Q: What does r2SCAN+rVV10 give for Ti5Ru10Sn2Si3 [C2/m]?
A: The bulk modulus is 253 GPa.